We ran r2SCAN meta-GGA on CaZnSnO4 (space group Imma) and found that its slope of E_g versus pressure is 23.7 meV/GPa, its calculated derivative of the band gap with respect to ln V is -3.19 eV, its calculated derivative of the smallest direct gap with respect to ln V is -3.09 eV and its bulk modulus of elasticity is 135 GPa.